Computed values

zincblende gallium(III) arsenide in F4̄3m, #216, Os_Ga center, charge 0, spin 1/2, about C3v symmetry, nucleus: As with 4 Ga at 2.45 to 2.46 Å, 6.24 Å from the atom with the most spin, mean of 3 alike; HSE06 (remark: sensitive to the k-mesh); C_Q(⁷⁵As): 6.07 MHz; electric field gradient asymmetry parameter: 0.36; net spin within the atom's Voronoi cell: 0.018 electrons; PAW-sphere s spin population of the atom: 0.003 electrons; p contribution to the site's PAW-sphere spin magnetisation: 0.008 electrons